Calculations on AlCr3Mn2Se8 (R-3m) with r2SCAN+rVV10 yield a mean atomic volume of 21.4 Å3/atom.

Calculations on ordered SnTe0.25Se0.75 (Pmn21) with HSE06 yield a calculated bandgap energy of 0.47 eV.

Calculations on a copper interstitial defect in ordered Cd0.25Zn0.75Te (P-43m) with r2SCAN+rVV10 yield a ΔV on adding one Cu atom of 14.6 Å^3 and a M_tot(host cell + one Cu atom) − M_tot(host cell) of 0.00 Bohr magnetons.

With r²SCAN, we obtain for Na5O4Y (Immm) a D_calc of 3.12 g/cc, an E_hull (compound itself excluded from the hull) of 56 meV per atom and an E_coh of 4.07 eV/atom.

Measurements on YVO4 (I41/amd) find a density of 4.22 g/cm³ (298 K). Calculations on YVO4 (I41/amd) with r²SCAN yield a D_calc of 4.24 g/cc, an E_hull (compound itself excluded from the hull) of -203 meV per atom and an E_coh of 6.64 eV/atom.

With r2SCAN+rVV10, we obtain for La2TeI2 (P-3m1) a D_calc of 5.64 g/cc, an E_coh of 4.48 eV/atom and a DOS at E_F of 0.543 per eV per atom.

With r²SCAN, we obtain for AgCaLi2 (Pnna) a net magnetic moment μ of 0.00 μB per atom.

With r²SCAN, we obtain for FScSe (Cmcm) a D_calc of 4.33 g/cc, an E_hull (compound itself excluded from the hull) of 48 meV per atom and an E_coh of 5.42 eV/atom.